Simulation summary

formula & space group & case & functional & result \\
\hline
MgCoP & Pnma & - & r2SCAN meta-GGA & highest magnetic moment on any atom 0.53 μ_B; μ_0M_s 0.00 T; Fermi-level spin polarization magnitude 0.00 %; E(lowest non-FM order) − E(FM) -4.8 meV per magnetic atom \\
SmMgCu & P-62m & (0001) surface & r2SCAN meta-GGA & γ$_{surf}$ 1.08 J m-2 \\